Calculated properties

Crystal, Space group, System, Theory, Remark, Result
3C-SiC, F-43m, "interstitial H, 3C polytype, charge 0, spin 1/2, about Cs symmetry, nucleus: C with 4 Si at 1.89 Å, 6.11 Å from the atom with the most spin, mean of 3 alike", DD-PBE0 on HSE06 geometries, this charge is never the stable one; the cell is far too small for this state, isotropic ¹³C hyperfine coupling constant 12.8 MHz; dipolar ¹³C hyperfine coupling constant T (A∥ = a_iso + 2T) 0.02 MHz; local spin population from Voronoi analysis 0.002 electrons
diamond (C), -, "monovacancy, charge +1, spin 1/2, about C2v symmetry, nucleus: C with 4 C at 1.48 to 1.55 Å, 1.48 Å from the atom with the most spin, mean of 2 alike", r2SCAN on HSE06 geometries, in a test radical the isotropic part was over 25% off the all-electron value, isotropic ¹³C hyperfine coupling constant -12.7 MHz; dipolar ¹³C hyperfine coupling constant T (A∥ = a_iso + 2T) 2.16 MHz